Simulation summary

| compound | theory | adatom–Au bond length (shortest) at the lowest-barrier diffusion transition state [Å] | elevation above the unadsorbed surface's outermost atom at the activated state of the easiest hop [Å] | Bader charge at the saddle point of the lowest-barrier hop [e] | abs(ms) of the adatom from Hirshfeld partitioning, saddle point of the lowest-barrier hop [Bohr magnetons] |
|---|---|---|---|---|---|
| lone Na ad-atom on Au(100) | r²SCAN+rVV10 | 2.83 | 2.39 | 0.87 | 0.00 |